Simulation summary

formula  case  method  remark  initial-state chemical shift of the Ga 1s binding energy from its mean in the defect-free film [eV]  ΔE$_B$(Ga 1s, initial state) with respect to the same site in the defect-free cell [eV]
amorphous InGaZnO4 of low density (5.53 g/cm³)  Ga atom (neighbours O at 1.80, 1.81, 1.84 and 1.95 Å; nearest metal Zn at 3.06 Å; 2.32 Å from the defect) at interstitial H (charge +1; as a hydroxyl; nearest metals Ga at 2.3 Å, Zn at 2.6 Å, Zn at 2.9 Å, Zn at 3.6 Å and Zn at 3.6 Å)  r2SCAN  not checked against measurements; a learned potential made the glass; includes a lasting rearrangement of the glass; without the cell's charged background, about 0.2 eV higher per unit of positive charge; with the core hole its sign may differ  -0.14  0.53
indium gallium oxide (amorphous, 1 In per 5 Ga)  Ga atom (bonded to 5 O; 3.33 Å from the defect) at interstitial H (charge +1; as a hydroxyl; nearest metals Ga at 2.4 Å, Ga at 2.5 Å, In at 2.7 Å, Ga at 2.8 Å and Ga at 3.0 Å)  r2SCAN  not checked against measurements; a learned potential made the glass; without the cell's charged background, about 0.2 eV higher per unit of positive charge; with the core hole its sign may differ  0.35  0.09
gallium zinc oxide (amorphous, 5 Ga per 1 Zn)  Ga atom (bonded to 5 O; 3.53 Å from the defect) at an O vacancy holding one H (charge +1; as H on metal; the missing O was bonded to 3 Ga; nearest metals Ga at 2.0 Å, Ga at 2.4 Å, Ga at 2.5 Å, Ga at 3.1 Å and Zn at 3.5 Å)  r2SCAN  not checked against measurements; a learned potential made the glass; without the cell's charged background, about 0.2 eV higher per unit of positive charge; with the core hole its sign may differ  -0.05  -0.25
amorphous indium gallium zinc oxide with an atomic ratio of In:Ga:Zn = 4:1:1  Ga atom (bonded to 5 O; 3.59 Å from the defect) at interstitial H (charge +1; as a hydroxyl; nearest metals In at 2.3 Å, In at 2.6 Å, Zn at 2.6 Å, In at 2.6 Å and In at 2.8 Å)  r2SCAN  not checked against measurements; a learned potential made the glass; without the cell's charged background, about 0.2 eV higher per unit of positive charge; with the core hole its sign may differ  -0.19  0.03
indium gallium oxide (amorphous, 2 In per 1 Ga)  Ga atom (bonded to 5 O; 3.97 Å from the defect) at interstitial H (charge -1; as a hydroxyl; nearest metals Ga at 2.4 Å, In at 2.6 Å, In at 2.6 Å, Ga at 2.8 Å and In at 2.9 Å)  r2SCAN  not checked against measurements; a learned potential made the glass; metals trap two of the electrons, and in HSE06 such forms are almost never as stable as charge +1; without the cell's charged background, about 0.2 eV higher per unit of positive charge; with the core hole its sign may differ  0.26  0.02
amorphous indium gallium zinc oxide with an atomic ratio of In:Ga:Zn = 3:2:1  Ga atom (bonded to 6 O; to 5 O without the defect; 3.34 Å from the defect) at interstitial H (charge -1; as a hydroxyl; nearest metals Ga at 2.4 Å, Zn at 2.6 Å, In at 2.7 Å, Ga at 2.8 Å and In at 2.9 Å)  r2SCAN  not checked against measurements; a learned potential made the glass; it may ionize in a larger cell; metals trap two of the electrons, and in HSE06 such forms are almost never as stable as charge +1; without the cell's charged background, about 0.2 eV higher per unit of positive charge; with the core hole its sign may differ  -0.36  -0.18
gallium zinc oxide (amorphous, 1 Ga per 1 Zn)  Ga atom (bonded to 5 O; 2.44 Å from the defect) at interstitial H (charge -1; as H on metal; nearest metals Zn at 1.6 Å, Ga at 2.2 Å, Ga at 2.4 Å, Ga at 2.9 Å and Ga at 3.0 Å)  r2SCAN  not checked against measurements; a learned potential made the glass; usually not the lowest form at this charge; without the cell's charged background, about 0.2 eV higher per unit of positive charge; with the core hole its sign may differ  0.28  0.01
amorphous indium gallium zinc oxide with an atomic ratio of In:Ga:Zn = 2:1:2  Ga atom (bonded to 4 O; 3.69 Å from the defect) at an O vacancy holding two H (charge 0; as two H on metals; the missing O was bonded to 1 In, 1 Ga and 2 Zn; nearest metals Zn at 2.0 Å, Zn at 2.0 Å, Ga at 2.5 Å, In at 2.8 Å and Zn at 3.1 Å)  r2SCAN  not checked against measurements; a learned potential made the glass; includes a lasting rearrangement of the glass; with the core hole its sign may differ  0.00  -0.12
amorphous indium gallium zinc oxide with an atomic ratio of In:Ga:Zn = 2:3:1  Ga atom (bonded to 4 O; 3.37 Å from the defect) at an O vacancy holding one H (charge -1; as H on metal; the missing O was bonded to 1 In and 2 Ga; nearest metals Ga at 2.0 Å, In at 2.1 Å, Ga at 2.2 Å, Ga at 2.6 Å and Ga at 3.4 Å)  r2SCAN  not checked against measurements; a learned potential made the glass; it may ionize in a larger cell; metals trap two of the electrons, and in HSE06 such forms are almost never as stable as charge +1; without the cell's charged background, about 0.2 eV higher per unit of positive charge; with the core hole its sign may differ  -0.23  0.01
amorphous In-Ga-Zn oxide (In:Ga:Zn = 2:2:1)  Ga atom (bonded to 5 O; 3.66 Å from the defect) at interstitial H (charge +1; as a hydroxyl; nearest metals Ga at 2.4 Å, In at 2.5 Å, Ga at 2.5 Å, Zn at 2.6 Å and Ga at 2.9 Å)  r2SCAN  not checked against measurements; a learned potential made the glass; without the cell's charged background, about 0.2 eV higher per unit of positive charge; with the core hole its sign may differ  -0.22  0.13
amorphous In-Ga-Zn oxide (In:Ga:Zn = 1:3:6)  Ga atom (bonded to 5 O; 3.89 Å from the defect) at interstitial H (charge -1; as H on metal; nearest metals Ga at 1.6 Å, Zn at 1.9 Å, Ga at 2.5 Å, Zn at 3.2 Å and Zn at 3.5 Å)  r2SCAN  not checked against measurements; a learned potential made the glass; usually not the lowest form at this charge; without the cell's charged background, about 0.2 eV higher per unit of positive charge; with the core hole its sign may differ  0.02  -0.04
indium gallium oxide (amorphous, 1 In per 2 Ga)  Ga atom (bonded to 5 O; 3.93 Å from the defect) at interstitial H (charge +1; as a hydroxyl; nearest metals Ga at 2.5 Å, Ga at 2.6 Å, In at 2.7 Å, Ga at 2.7 Å and In at 2.9 Å)  r2SCAN  not checked against measurements; a learned potential made the glass; includes a lasting rearrangement of the glass; without the cell's charged background, about 0.2 eV higher per unit of positive charge; with the core hole its sign may differ  0.21  0.16